Calculated properties

When Rh Σ5 (001) twist GB (fcc) with Cu (solute coverage of one atom per 0.72 nm²) is calculated with PBEsol (remark: the same calculation in r2SCAN missed its lab check), the segregation energy at the preferred site with respect to the substitutional position in bulk Rh (negative = exothermic) is -0.24 eV.